Simulation summary

Q: What does HISS give for a Si dangling bond (backed by two Si and one Ge) with added H near the interface of HfO2/SiO2 on Si0.5Ge0.5(001) strained to Si (0.6 Å into the Si0.5Ge0.5 from interface 4, the lower (001) face of Si0.5Ge0.5 against SiO2) (remark: one site in one model; a lower structure may be missing; the same calculation in HSE06 missed its lab check)?
A: The reaction energy ΔE of passivation by atom exchange with H2 molecules, for a Fermi level in the middle of the Si0.5Ge0.5 band gap (ΔE < 0 if exothermic) is -1.12 eV.

Task: estimate the HISS result for a Si dangling bond (backed by two C and one N) with added H near the interface of nitrided SiO2 on 4H-SiC(11-20) (0.7 Å on the 4H-SiC side of interface 2) (remark: one site in one model; a lower structure may be missing; the same calculation in HSE06 missed its lab check).
Answer: reaction energy of defect passivation against molecular H2, with the Fermi level half the band gap above the 4H-SiC valence band edge (positive if endothermic, negative if exothermic) -1.73 eV